DFT results

[r2SCAN+rVV10] Rb2PoI6 (I4/m): average volume per atom = 43.7 Å³ per atom
[r2SCAN meta-GGA] Ni4Be3B (Im-3m): average volume per atom = 8.4 Å³ per atom
[r2SCAN+rVV10] TiCl3 (R-3c): formation energy from the elements = -1.93 eV/atom; vs lab value: TiCl3 (phase not stated): formation enthalpy = -172.3 kcal/mol (298 K, reduction equilibria)
[HSE06 hybrid DFT] KLi2TaO4 (Ama2): calculated band gap = 5.95 eV
[r2SCAN meta-GGA] ZnBe2N2 (I-4m2): net magnetization = 0.00 μ_B/atom
[r2SCAN meta-GGA] TaRhB (Cmcm) (remark: the magnetic order is undecided): net magnetization = 0.03 μ_B/atom
[r2SCAN meta-GGA] KIr2P2 (I4/mmm): formation energy from the elements = -0.74 eV/atom
[DFT (PBE)] LaPtCuGe2 (P4/nmm): net magnetization = 0.00 μ_B/atom
[DFT (PBEsol)] CsAgCl2 (P4/mbm): mass density = 3.97 g/cc
[r2SCAN meta-GGA] Lu2MgSe4 (Fd-3m): K0 = 59 GPa
[r2SCAN meta-GGA] Zr4InGe7 (I-4m2): formation energy from the elements = -0.59 eV/atom
[r2SCAN meta-GGA] Lu10Mn12CuC18 (Cm): average volume per atom = 12.1 Å³ per atom